Calculated properties

[LAK on r2SCAN geometries] substitutionally Ce-doped MgZnO2 (Pmc21, 12.5% of Zn sites, 2.6×10²¹ cm⁻³), periodically doped ordered alloy, neutral impurities, r2SCAN cell parameters from before doping, excluding SOC (remark: not checked against measurements): mean energy of the third-lowest majority-spin Ce f level in the conduction band (above the valence band edge) = 5.63 eV, bottom of the third-lowest majority-spin Ce f level in the conduction band (above the valence band edge) = 4.87 eV, top of the third-lowest majority-spin Ce f level in the conduction band (above the valence band edge) = 7.28 eV, filling of the third-lowest majority-spin Ce f level in the conduction band = 0.0 %, share on Ce of the third-lowest majority-spin Ce f level in the conduction band = 84 %